First-principles data

Pt3S2Se6Sn, 2D sheet / hybrid DFT (HSE06) (remark: doubtful) / electron affinity 4.46 eV
H4Li4O3S (#6) / DFT (r2SCAN) (remark: doubtful: the cell and its end members may not have kept one structure) / alloy formation enthalpy from the Ama2 parent compounds LiOH and LiSH 37.87 meV per atom
Te4TiZr (#10) / optB88-vdW / density of states N(E) averaged over approximately EF ± 0.4 eV 0.476 states/eV per atom
N2OZr2(010) (#12), d_slab = 8.5 Å / r2SCAN+D3(BJ)-ATM / E_vac − E_VBM 4.68 eV
AuKSe (#63), Hg_Au defect, 1/8 substitution / AM05 / net spin magnetic moment per cell 0.980 μ_B / maximum atom-resolved spin moment 0.276 μ_B
F6Na2Ti (#162) / hybrid DFT (HSE06) / calculated largest energy gap near the Fermi level 7.190 eV / calculated HOMO-LUMO energy gap ΔEHL 7.190 eV
Au4Pd3Y(100) (#71), d_slab = 9.9 Å / DFT-PBEsol / calculated E_gap 0.00 eV
Ag2SSeTe (#8) / SG4 / average volume per atom 24.1 Å³/atom
Ir2MoTi3 (#65) / DFT (r2SCAN) / density of states N(E) averaged over approximately EF ± 0.2 eV 0.376 states/eV per atom
HfSe2TaTe2 (#10), 2D sheet, 2 ML / rMGGAC / density of states N(E) averaged over approximately EF ± 0.2 eV 0.429 states/eV per atom
Pt4Sc2Si3Zn (#115), Si_Pt⁰ defect (site 2 of 3), pure-element reservoirs, 30-atom supercell / hybrid DFT (HSE06) (remark: doubtful: it includes the strain energy of another functional's geometry) / defect formation enthalpy ΔHf 1.89 eV
1T-PtS2, vanadium dopant on a Pt site, dopant: V, 16.7% / DFT (LDA) (remark: doubtful) / net spin magnetic moment per cell 1.07 μ_B